Calculated properties

1. diffusion of the F interstitial or interstitialcy along the (11-21) twin boundary in WC-type TaN: RPBE (remark: not checked against measurements) segregation energy from the same defect in bulk TaN (negative if bound) -1.35 eV
2. H2 dissociation (H2* → 2 H*) on Rh(211) with 2.2 preadsorbed acac ligands per nm², 1.78 nm² cell, acac: acetylacetonate: RPBE//rev-vdW-DF2 (remark: not checked against measurements; it may split as it lands) reaction energy (each species adsorbed separately) -0.44 eV
3. Br-adsorbed Mo(211) (θ = 6.2 Br/nm², initially adsorbate-free surface), removal of one surface atom as Mo(g), 0.97 nm² cell: r²SCAN+rVV10 (remark: not checked against measurements; an upper bound; r2SCAN+rVV10's magnetism here may be an artefact) removal energy (at the easiest site found, with any ligands taken from the surface) 6.78 eV
4. SiGe (space group F-43m) doped with 3.7×10²⁰ cm⁻³ Mn occupying 1.56% of the Ge sublattice, ordered alloy, periodic array of neutral dopants, at the undoped r2SCAN lattice, no spin-orbit coupling: r²SCAN (remark: not checked against measurements; its carriers are neither clearly free nor bound) shift on doping of the lowest level into which the conduction band edge splits (minority spin) -0.035 eV, spectral weight of the lowest level into which the conduction band edge splits (minority spin) 86 %, shift on doping of the second-lowest level into which the conduction band edge splits (minority spin) 0.392 eV, spectral weight of the second-lowest level into which the conduction band edge splits (minority spin) 8 %
5. acetylacetone (enol) adsorbed on fluorinated bixbyite Y2O3(111), with 9.3 F per nm², coverage 0.52 per nm², reacted: split into C5H7O2 (on Y) and H (on O), 1 O-H bond opened: rev-vdW-DF2//r²SCAN+rVV10 (remark: not checked against measurements; one of several forms of this termination; other products may be lower) reactive adsorption energy from the gas (negative if exothermic) -1.35 eV
6. orthorhombic Nb3B4 (Immm): r²SCAN (remark: not checked against measurements) product ρλ of resistivity and mean free path (constant mean free path, along a) 8.77 ×10⁻¹⁶ Ω m², product ρλ of resistivity and mean free path (constant mean free path, along b) 10.9 ×10⁻¹⁶ Ω m², product ρλ of resistivity and mean free path (constant mean free path, along c) 12.5 ×10⁻¹⁶ Ω m², product ρλ of resistivity and mean free path (constant mean free path, averaged over directions) 10.5 ×10⁻¹⁶ Ω m²
7. amorphous In-Ga-Zn oxide (In:Ga:Zn = 5:1:6), O atom (bonded to 1 In and 3 Zn; 2.74 Å from the defect) at an O vacancy with one H 3.3 Å away (charge -1; as H on metal; the missing O was bonded to 2 In and 2 Zn; the metals nearest to the vacant site are In at 1.6 Å, Zn at 1.8 Å, Zn at 2.0 Å, Zn at 2.3 Å and Zn at 3.6 Å): LAK on r²SCAN geometries (remark: such values missed their lab check; a learned potential made the glass; it may ionize in a larger cell; metals trap two of the electrons, and in HSE06 such forms are almost never as stable as charge +1) quadrupole coupling C_Q of ¹⁷O -4.45 MHz
8. amorphous SiO2 bearing 4.1 OH groups per square nanometer, surface O atom (bonded to H and Si, and to Ru of the adsorbate; donating an H bond to O; 1.6 Å below the adsorbate-free surface's top heavy atom) beside the adsorbed product of the step O-H* + O-Ru(EtCp)* → (O)2Ru* + EtCpH (earlier: Ru(EtCp)(dmpd) binds at O-H and loses dmpd as Hdmpd; dmpd = 2,4-dimethylpentadienyl), coverage 0.69 per nm²: PBEsol ΔSCF on r²SCAN+rVV10 geometries (remark: its lab check passed, but had no case like this; one small patch, and a learned potential made the glass; the surface is metastable, as it has a lower form; the product may have lower forms) core-level O 1s binding energy (from the vacuum level of the adsorbate-free surface, calibrated to one measured line) 538.31 eV, core-level O 1s binding-energy shift (relative to the substrate's own line) 0.15 eV
9. 4H-silicon carbide, substitutional P impurity at the Si site next to a substitutional Ti impurity at the Si site, 4H polytype, charge 0, spin 1/2, on the quasi-cubic site of Si and the quasi-cubic site of Si, about C1 symmetry, nucleus: P with 4 C at 1.75 to 1.83 Å, part of the defect, 3.16 Å from the atom with the most spin: HSE06 (remark: the isotropic part lacks core polarization) principal ³¹P hyperfine value (smallest in size) 128 MHz, principal ³¹P hyperfine value (middle in size) 129 MHz, principal ³¹P hyperfine value (largest in size) 144 MHz
10. α-Al2O3 (R-3c), F on O's site next to interstitial H, net spin 1 μB at charge +3 and 0 μB at charge +2, in a metastable form at charge +3: DD-r²SCAN (remark: the pair isn't bound at some charges; such values missed their lab check) emission width at 0 K (electron capture at charge +3) 0.83 eV
11. H2SO5-mediated oxidation of the SiGe model compound GeH2(SiH3)–H at the Ge–H bond in water, 3 further explicit waters, etchant at 1 mol/L, its parts already together, one-step oxidation: r²SCAN-D4/SMD//B3LYP-D4 (remark: this method missed its lab check; B3LYP-D4 and ωB97M-V disagree, so the saddle may be misplaced; ωB97M-V's barriers for Ge and SiGe are far above those from measured etch rates) Gibbs energy barrier at 25 °C (largest rise from the reactants or any minimum reached first) 73.7 kJ/mol, log10 of the Eyring rate per bond in s⁻¹ (25 °C, 1 mol/L of preassociated etchant) -0.1
12. cubic RuAl (ruthenium aluminide) (Pm-3m), freestanding 1.12-nm-thick (111)-oriented thin film, 13 atomic layers, both faces Al-terminated, with 6.5 F atoms/nm² adsorbed in an ordered layer on the top face: PBEsol on rescaled r²SCAN geometries (remark: this method missed its lab check on elements' work functions) work function (mean of the top and bottom faces) 5.03 eV
13. HfZrO4 (Cmmm), Ca on Zr's site: HSE06 (remark: a further charge may be stable) highest stable charge 1 e, lowest stable charge -2 e
14. amorphous hydrogenated silicon with 10 at.% hydrogen content (simulated as H12Si108), reaction Si-H + HBr → Si-Br + H2 of one molecule with one Si-H bond, mean over 2 typical bonds: rev-vdW-DF2 on r²SCAN+rVV10 geometries (remark: barely checked against measurements; a learned potential made the glass; probably about 0.2 eV too low, to judge by coupled cluster on molecules; the molecule may have easier ways to react) activation barrier (from the molecule's lowest state beside the bond) -0.02 eV
15. tetragonal (P42/nmc) HfO2 with Ba on 6.25% of the cation sites and compensating vacancies on 3.12% of the O sites, clamped to the polar phase's (111) plane at +2% biaxial strain, in its own lowest orientation, one quasi-random Hf30Ba2O62 cell: LDA (remark: the same calculation in r2SCAN+rVV10 missed its lab check; the tetragonal cell is distorted, and is tetragonal only on average) mean static permittivity (at fixed strain) 27.1, static permittivity normal to the film (at fixed strain, with its fourfold axis at about 55° to the film's normal) 23.8, lowest principal static permittivity (at fixed strain) 21.7, middle principal static permittivity (at fixed strain) 28.4, highest principal static permittivity (at fixed strain) 31.2
16. reaction Ni(tmeda)Cl2(g) + 3 SiH3N(CH3)2(g) → NiSi2(s) + tmeda(g) + 3 CH3NCH2(g) + SiCl2(g) + 6 H2(g), tmeda: tetramethylethylenediamine: r²SCAN+rVV10//rev-vdW-DF2 (remark: this method missed its lab check, putting depositions too far uphill) electronic reaction energy 4.97 eV, reaction free energy with each gas at 1 bar (200 °C) -0.28 eV, reaction free energy with each gas at 1 bar (300 °C) -1.20 eV, reaction free energy with each gas at 1 bar (400 °C) -2.12 eV
17. Gd-doped, O-deficient tetragonal Hf0.5Zr0.5O2 (P42/nmc) with Gd on 12.5% of cation sites and compensating vacancies on 3.12% of O sites, clamped to the polar phase's (001) plane at +2% biaxial strain, in its own lowest orientation, one quasi-random Hf14Zr14Gd4O62 cell: r²SCAN+rVV10 (remark: the tetragonal cell is distorted, and is tetragonal only on average) mean Bader charge of Zr 2.69 e
18. conversion of gaseous W(C6H6)2 + 6 H2O into solid W and gaseous C6H6 + 6 CO + 9 H2: optB88-vdW//rev-vdW-DF2 (remark: this method missed its lab check, putting depositions too far uphill) electronic reaction energy 6.91 eV, reaction free energy with each gas at 1 bar (200 °C) -0.83 eV, reaction free energy with each gas at 1 bar (300 °C) -2.04 eV, reaction free energy with each gas at 1 bar (400 °C) -3.27 eV
19. quartz-type germanium dioxide, substitutional Ti impurity at the Ge site, charge +1, spin 1/2, about C1 symmetry, nucleus: O with 1 Ge at 1.76 Å and 1 Ti at 1.77 Å, 2.89 Å from the atom with the most spin: r²SCAN on HSE06 geometries (remark: a lower, rearranged state exists) quadrupole coupling eQVzz/h of ¹⁷O -3.73 MHz, net spin on the atom (in its Voronoi cell) 0.084 electrons
20. cubic AlN (aluminum nitride) (F-43m), in shear on (111) along [11-2], other stresses relaxed: r²SCAN (remark: not checked against measurements) engineering shear strain at the peak stress 35 %
21. one Na atom on free-standing monolayer 1H-MoS2 with one S vacancy in the upper face, at 6% biaxial tension, where it lands from above: r²SCAN+rVV10 Bader charge of Na 0.89 e, Hirshfeld moment of Na 0.02 μB, net spin moment 1 μB, shortest Na-S distance 3.06 Å, shortest Na-Mo distance 3.30 Å
22. rutile GeO2 (P42/mnm) with Ta on 6.25% of the Ge sites (2.2×10²¹ cm⁻³), periodic array of neutral dopants, at the undoped r2SCAN lattice, no spin-orbit coupling: TASK on r²SCAN geometries (remark: the same calculation in HSE06 missed its lab check; other states lie between the host-like edges) calculated change in the band gap on doping (between the host-like band edges) 0.315 eV
23. a free-standing (011) film of 8 cation layers cut from polar orthorhombic (Pca21) HfO2, polar axis c, with 1 × (O replaced by N on the positive face and O replaced by F on the negative face) per 37 Å² cell: PBEsol on r²SCAN+rVV10 geometries (remark: not checked against measurements; the bare film is only metastable) energy change from the bare film (per pair of charges put on the faces, taking up HF and NH3 and giving off H2O, negative if favorable) -0.117 eV
24. gas-phase protolysis Cu(acac)2 + HN(CH3)2 → Cu(N(CH3)2)(acac) + Hacac, Hacac: acetylacetone (enol), acac: acetylacetonate: ωB97M-V//ωB97X-D3(BJ) (remark: this method missed its lab check on transition metals' reaction enthalpies) reaction enthalpy at 298 K 90.6 kJ/mol, Gibbs energy of reaction at 100 °C and 1 bar 79.5 kJ/mol, Gibbs energy of reaction at 200 °C and 1 bar 76.5 kJ/mol, Gibbs energy of reaction at 300 °C and 1 bar 73.6 kJ/mol, Gibbs energy of reaction at 400 °C and 1 bar 70.6 kJ/mol
25. clean β-Si3N4(0001) slab, surface Si atom (bonded to 3 N, and to C of the adsorbate; 0.2 Å below the adsorbate-free surface's top heavy atom) beside reacted SiMe3(NHSiMe3) (split into C5H16NSi2 (on N and Si) and CH3 (on Si)), coverage 0.67 per nm²: r²SCAN+rVV10 (remark: the surface is metastable, as it has a lower form; other products may be lower) shortest bond length Si-N 1.74 Å, longest bond length Si-N 1.81 Å, bond length Si-C (to the adsorbate) 1.85 Å
26. monoclinic zirconia (P2_1/c), substitutional Au impurity at the Zr site, charge 0, spin 1/2, about C1 symmetry, nucleus: Zr with 7 O at 2.05 to 2.29 Å, 2.12 Å from the atom with the most spin: HSE06 (remark: this charge is never the stable one; the isotropic part is numerically unsure by about 3 MHz; the isotropic part lacks core polarization) isotropic ⁹¹Zr hyperfine coupling a 11.8 MHz
27. a-InGaZnO (In:Ga:Zn = 10:1:1), In atom (bonded to 6 O; 3.49 Å from the defect) at interstitial H (charge -1; as a hydroxyl; nearest metals In at 2.6 Å, In at 2.6 Å, In at 2.8 Å, In at 2.9 Å and Zn at 2.9 Å): HSE06 on r²SCAN geometries (remark: such values missed their lab check, which had only other elements; a learned potential made the glass; metals trap two of the electrons, and in HSE06 such forms are almost never as stable as charge +1; includes a lasting rearrangement of the glass; the sign means little, as η is near 1) quadrupole coupling C_Q of ¹¹⁵In -146 MHz
28. zinc-blende GaP (F-43m), Hf on Ga's site, charge -1, spin 1, about C3v symmetry, nucleus: Ga with 4 P at 2.35 to 2.36 Å, 7.73 Å from the atom with the most spin, mean of 6 alike: HSE06 (remark: rough, as it's sensitive to the k-mesh; the isotropic part lacks core polarization) isotropic ⁶⁹Ga hyperfine coupling a 10.3 MHz, axial ⁶⁹Ga hyperfine coupling b (A∥ = a + 2b) 0.36 MHz
29. clean Ni(111), band of the Ni-O stretch of O bonded to Mo and Ni (2 modes per cell) at the reacting site after the step MoO2Cl2 → MoO2Cl* + Cl*, 0.8 nm² cell: PBEsol (remark: not checked against measurements; the product may have lower forms) infrared intensity (per cell, field normal to the surface) 0.6 km/mol
30. diamond(001)-2×1 with H on all other surface sites, reaction H2O(g) → OH* + H* (dissociative adsorption) at the two atoms of one dimer (bare C and bare C), 1.01 nm² cell: rev-vdW-DF2//r²SCAN+rVV10 (remark: not checked against measurements) adsorption energy before reaction (negative if bound) -0.31 eV, reaction energy (from the separated reactants to the product) -2.82 eV
31. amorphous indium zinc oxide with an atomic In:Zn ratio of 1:3, Zn atom (bonded to 4 O; 2.35 Å from the defect) at interstitial H (charge -1; as a hydroxyl; nearest metals Zn at 2.3 Å, Zn at 2.4 Å, Zn at 2.4 Å, In at 2.7 Å and Zn at 2.8 Å): HSE06 on r²SCAN geometries (remark: such values missed their lab check; a learned potential made the glass; it may ionize in a larger cell; metals trap two of the electrons, and in HSE06 such forms are almost never as stable as charge +1; includes a lasting rearrangement of the glass) quadrupole coupling C_Q of ⁶⁷Zn 18.7 MHz
32. amorphous indium gallium oxide with an atomic In:Ga ratio of 1:2, O atom (neighbours Ga at 1.86 Å (which has 4 O), Ga at 1.90 Å (5 O), In at 2.07 Å (5 O); 3.8 Å from the defect) at an O vacancy (charge 0; the missing O was bonded to 1 In and 2 Ga; nearest metals Ga at 1.7 Å, In at 1.8 Å, Ga at 2.4 Å, Ga at 3.4 Å and Ga at 3.4 Å): r²SCAN with half a core hole (remark: such values missed their lab check; a learned potential made the glass; it may ionize in a larger cell) shift of the onset of the O K-edge absorption (relative to the same atom without the defect) 0.26 eV, shift of the centroid of the O K-edge absorption (relative to the same atom without the defect) -0.15 eV